| compound | symmetry | system | theory | remark | result |
|---|---|---|---|---|---|
| MoVS3Se | P3m1 | W substituting for V (next to 6 S), 1 in 6 | SCAN+rVV10 | doubtful | net spin magnetisation per cell 4.534 μ_B |
| Cd5Zn2Se7 | R3m | Bi substituting for Se (site 3 of 7), 1 in 21 | DFT (r2SCAN) | - | net spin magnetisation per cell 1 μ_B; maximum site-projected spin moment 0.249 μ_B |